In₄NPAs₂ (No. 111), neutral N vacancy, periodic cell with 32 atoms by r²SCAN+D3(BJ)-ATM → density of electronic states g(E) within roughly 0.4 eV on either side of the Fermi level 0.139 states/eV per atom
Ag3Cu2 (I4/mmm), Au substituting for Cu, 1 in 10 by HISS (remark: doubtful) → density of electronic states g(E) within roughly 0.4 eV on either side of the Fermi level 0.188 states/eV per atom
Zn₂Cu₂Sn₃SiP₈ (No. 5) by HSE06 hybrid DFT → density of electronic states g(E) within roughly 0.4 eV on either side of the Fermi level 0.299 states/eV per atom
LaCu₂Sb₂S₂O₄ (No. 69) by rVV10 → density of electronic states g(E) within roughly 0.4 eV on either side of the Fermi level 0.409 states/eV per atom
LaPt₂Al₃ (No. 191) by HSE12 → density of electronic states g(E) within roughly 0.4 eV on either side of the Fermi level 0.389 states/eV per atom
AlB2-type ZrB₂, substitutional La impurity at the Zr site, 1 in every 8 substituted by r²SCAN+SOC → density of electronic states g(E) within roughly 0.4 eV on either side of the Fermi level 0.120 states/eV per atom
Zr₃InN₂ (No. 194) by HSE06 hybrid DFT → density of electronic states g(E) within roughly 0.4 eV on either side of the Fermi level 0.404 states/eV per atom
Sr₂Pd₅Au₅ (No. 47), substitutional Ag impurity at the Au site (12-fold site), 1 in every 10 substituted by r²SCAN+SOC → density of electronic states g(E) within roughly 0.4 eV on either side of the Fermi level 0.417 states/eV per atom
InGa5N5Sb (P3m1), C substituting for N (site 3 of 5), 1 in 15 by HSE06 hybrid DFT → density of electronic states g(E) within roughly 0.4 eV on either side of the Fermi level 0.102 states/eV per atom
FeGe₂ (No. 140), substitutional Rh impurity at the Ge site, 1 in every 16 substituted by r²SCAN+rVV10 → density of electronic states g(E) within roughly 0.4 eV on either side of the Fermi level 0.470 states/eV per atom, spin polarisation of the electronic states near the Fermi level -19.01 %, net spin magnetisation per cell 14.99 μB, largest single-site spin moment (m_max) 2.237 μB
SrAs3 (C2/m) by rMS-RPBEl → density of electronic states g(E) within roughly 0.4 eV on either side of the Fermi level 0.102 states/eV per atom
G-phase MnAl₁₂, substitutional Au impurity at the Al site, 8.33% Au doping by LAK → density of electronic states g(E) within roughly 0.4 eV on either side of the Fermi level 0.400 states/eV per atom
Hf₃NbS₈ (No. 164), neutral S self-interstitial, periodic cell with 36 atoms by r²SCAN+rVV10 → density of electronic states g(E) within roughly 0.4 eV on either side of the Fermi level 0.198 states/eV per atom
Ga₇AlN₅As₃ (No. 1) by DFT-LDA → density of electronic states g(E) within roughly 0.4 eV on either side of the Fermi level 0.098 states/eV per atom
GeSb₂Te₄ (No. 166), substitutional P impurity at the Te site (next to 3 Ge and 3 Te), 1 in every 16 substituted by revTPSS → density of electronic states g(E) within roughly 0.4 eV on either side of the Fermi level 0.457 states/eV per atom
fluorite-type AuIn₂, substitutional Rh impurity at the In site, 1 in every 16 substituted by MS-B86bl (remark: doubtful) → density of electronic states g(E) within roughly 0.4 eV on either side of the Fermi level 0.405 states/eV per atom
Rh₃Pt (No. 194) by HSE12s → density of electronic states g(E) within roughly 0.4 eV on either side of the Fermi level 1.491 states/eV per atom
CaLa3Te4 (P63/mmc), Se substituting for Te (next to 3 Ca and 3 La), 12.5% Se by DFT (PBEsol) → density of electronic states g(E) within roughly 0.4 eV on either side of the Fermi level 0.576 states/eV per atom
Lu₅Ge₃C (No. 193) by DFT (PBEsol) → density of electronic states g(E) within roughly 0.4 eV on either side of the Fermi level 0.525 states/eV per atom
beta-ZrSi by DFT (PBEsol) → density of electronic states g(E) within roughly 0.4 eV on either side of the Fermi level 0.336 states/eV per atom
Sc₆Sb₃AsSe₂ (No. 12), neutral Sc vacancy (site 2 of 2), periodic cell with 36 atoms by DFT-LDA → density of electronic states g(E) within roughly 0.4 eV on either side of the Fermi level 0.320 states/eV per atom
Ti₂MoC₂Si (No. 186), neutral Si on the C site (next to 3 Mo and 3 Ti), periodic cell with 48 atoms by DFT-LDA → density of electronic states g(E) within roughly 0.4 eV on either side of the Fermi level 0.342 states/eV per atom
La6As2P3S (C2/m) by HSE03 → density of electronic states g(E) within roughly 0.4 eV on either side of the Fermi level 0.193 states/eV per atom
NbSn2S6 (R-3), neutral Sn-on-Nb antisite, 36-atom cell by r²SCAN+D3(BJ) → density of electronic states g(E) within roughly 0.4 eV on either side of the Fermi level 0.234 states/eV per atom
V₄SO₇ (No. 44), intermediate pair by DFT (PBEsol) → density of electronic states g(E) within roughly 0.4 eV on either side of the Fermi level 0.497 states/eV per atom, spin polarisation of the electronic states near the Fermi level 71.03 %, net spin magnetisation per cell 7.991 μB, largest single-site spin moment (m_max) 1.062 μB, pair interaction energy (negative = attractive) -1.114 eV
CrB-type ZrAl (Cmcm) by DFT (PBEsol) → density of electronic states g(E) within roughly 0.4 eV on either side of the Fermi level 0.829 states/eV per atom
TiVMn₂S₈ (No. 2) by vdW-DF-cx → density of electronic states g(E) within roughly 0.4 eV on either side of the Fermi level 0.510 states/eV per atom, spin polarisation of the electronic states near the Fermi level 10.04 %, largest single-site spin moment (m_max) 2.733 μB
NbMoS₂Se₂ (No. 2), neutral Mo on the Se site (next to 2 Mo and 1 Nb), periodic cell with 24 atoms by r2SCAN meta-GGA → density of electronic states g(E) within roughly 0.4 eV on either side of the Fermi level 0.380 states/eV per atom
Ba₂NiO₄ (No. 139), neutral Ba self-interstitial, periodic cell with 35 atoms by HSE06 hybrid DFT → density of electronic states g(E) within roughly 0.4 eV on either side of the Fermi level 0.117 states/eV per atom
Hf₃SnSe₆Te₂, substitutional As impurity at the Te site (next to 3 Hf) in a sheet, 1 in every 6 substituted by r²SCAN+rVV10 → density of electronic states g(E) within roughly 0.4 eV on either side of the Fermi level 0.177 states/eV per atom
LaIrSiP (P4/nmm), Co substituting for Ir, 1 in 8 by HSE06 hybrid DFT → density of electronic states g(E) within roughly 0.4 eV on either side of the Fermi level 0.264 states/eV per atom
NbW3Se6Te2 (Pm) by vdW-DF-cx → density of electronic states g(E) within roughly 0.4 eV on either side of the Fermi level 0.322 states/eV per atom